First-principles data

Q: What does GGA-PBEsol give for KBiZr2O6 (P4mm, tetragonal) (in the KBiTi2O6 lattice)?
A: The lowest q = 0 optical phonon frequency ν_opt (minus sign if imaginary) is -98.69 cm⁻¹.

Q: What does r²SCAN give for OsP4 (C2221, orthorhombic)?
A: The theoretical minimum direct band gap is 1.252 eV.
Experiment gives OsP4 (h, triclinic, P-1) a band gap of 0.6 eV (powder, 450 to 500 K, thermal gap, twice the resistivity activation energy, resistivity vs temperature).

Task: estimate the AM05 result for MgZn3Se3Te (P3m1, trigonal).
Answer: theoretical minimum direct band gap 0.703 eV

Q: What does GGA-PBEsol give for Sc4AsP2Te (Cmmm, orthorhombic)?
A: The ΔEf is -1.42 eV per atom.

Q: What does r²SCAN give for LiAgAl2 (P4/mmm, tetragonal) (in the PdAgAl2 lattice)?
A: The DOS within ~0.2 eV of EF is 0.267 states/eV per atom, the average vF is 9.418 10⁵ m/s, the Drude plasma energy ħω_p averaged over directions is 6.892 eV, the unscreened plasma energy in the basal plane is 6.619 eV, the c-axis Drude plasma frequency is 7.409 eV and the directionally averaged resistivity–mean free path product is 10.92 10⁻¹⁶ Ω m².

Task: estimate the GGA-PBEsol result for Sc4TiO8 (C2/m) (-0.75% biaxial strain in the (010) plane).
Answer: lowest q = 0 optical phonon frequency ν_opt (minus sign if imaginary) -196.6 cm⁻¹, average high-frequency dielectric constant 4.885 and static refractive index n(0) averaged over directions 2.210

Q: What does r²SCAN give for GaAlB2N4 (Amm2) (+1.6% biaxial strain in the (001) plane, other dimensions held)?
A: The E_strain is 7.306 meV atom⁻¹ and the mean in-plane stress σ∥ (positive = tensile) is 9.153 GPa.

Q: What does r²SCAN give for ZrTiSi (P4/nmm)?
A: The volume per atom is 17.6 Å3/atom.

Q: What does GGA-PBEsol give for CdZn3S3Te (Cm) (+3% uniaxial strain along [100])?
A: The E_strain is 4.255 meV atom⁻¹ and the uniaxial normal stress (compression negative) is 2.035 GPa.

Task: estimate the HISS+SOC result for LaHf2Al4 (I4/mmm, tetragonal) (in the LaNb2Al4 lattice).
Answer: DOS within ~0.2 eV of EF 0.538 states/eV per atom

Task: estimate the GGA-PBEsol result for HgIn4As4Se (R3m, rhombohedral).
Answer: lowest q = 0 optical phonon frequency ν_opt (minus sign if imaginary) 21.68 cm⁻¹, lattice thermal conductivity (κxx + κyy + κzz)/3 at 300 K 3.335 W/mK, κL perpendicular to c at 300 K 4.235 W/mK and directionally averaged lattice thermal conductivity at 300 K without isotope scattering 3.343 W/mK

Task: estimate the r²SCAN result for Ti2Pt2InBi (I-42d, tetragonal).
Answer: ΔEf -0.73 eV per atom

Q: What does GGA-PBEsol give for PdGeTe (F-43m, cubic)?
A: The DOS within ~0.2 eV of EF is 0.207 states/eV per atom, the average vF is 5.471 10⁵ m/s, the VRH shear modulus G is 23.52 GPa, the Young's modulus (Voigt–Reuss–Hill average) is 65.28 GPa, the C11 is 136.8 GPa and the C12 is 76.93 GPa.

Task: estimate the PBE0 result for GdNbO4 (I41/amd, tetragonal).
Answer: largest local spin magnetic moment μ_spin 6.945 μ_B

Q: What does DD-RSH-CAM give for Ag2CaSnCl6 (R3, rhombohedral)?
A: The theoretical energy gap is 5.56 eV.

Q: What does PET-OMAD-S (machine-learned potential) give for In2B4As3Sb3 (P3m1) (remark: without LO-TO splitting)?
A: The ω_max(Γ) is 628 cm⁻¹.

Q: What does GGA-PBEsol give for Mn4GaAl (Cmmm, orthorhombic) (under biaxial strain of -3.6% in the (001) plane, other dimensions fixed)?
A: The lowest q = 0 optical phonon frequency ν_opt (minus sign if imaginary) is 219.0 cm⁻¹.

Task: estimate the GGA-PBEsol result for V6CN2 (P-31m) (remark: without LO-TO splitting).
Answer: ω_max(Γ) 714 cm⁻¹

Q: What does GGA-PBEsol give for ceria (CeO2) (Fm-3m) (+1.5% biaxial strain in the (111) plane, other dimensions held)?
A: The E_strain is 6.705 meV atom⁻¹ and the mean in-plane stress σ∥ (positive = tensile) is 5.834 GPa.

Q: What does HSE give for CrMnAl (I4mm, tetragonal)?
A: The ΔEf is 0.72 eV per atom.

Task: estimate the EAM (force field) result for ZrAuCu4 (F-43m, cubic) ((111) biaxial strain, ε = -0.8%) (remark: without LO-TO splitting).
Answer: ω_max(Γ) 365 cm⁻¹

Task: estimate the MN15-L result for Pt3Au2Cu (P-3m1, trigonal) ([1-100] axis strained by -1.5%, remaining dimensions unchanged).
Answer: DOS within ~0.2 eV of EF 0.444 states/eV per atom

Task: estimate the r²SCAN result for Sr2AuO2Br (R-3m, rhombohedral).
Answer: lowest q = 0 optical phonon frequency ν_opt (minus sign if imaginary) 55.14 cm⁻¹, lattice thermal conductivity (κxx + κyy + κzz)/3 at 300 K 3.854 W/mK, κL perpendicular to c at 300 K 4.285 W/mK, κL along the c axis at 300 K 2.993 W/mK and directionally averaged lattice thermal conductivity at 300 K without isotope scattering 3.879 W/mK

Q: What does r²SCAN give for Si2GeSn (Fmm2, orthorhombic)?
A: The maximum first-shell bond length around germanium is 2.591 angstrom.